Simulation summary

crystal; symmetry; system; theory; result
As1 Sc1 Y1(100); No. 129; 12.2 Å thick layer; DFT-HSE06; work function 3.41 eV
thortveitite-type yttrium disilicate; -; substitutional Ru on the Si site, sublattice concentration 1/6; DFT-HSE06; "computed widest gap near the Fermi level 3.127 eV; computed gap between filled and empty levels 3.127 eV"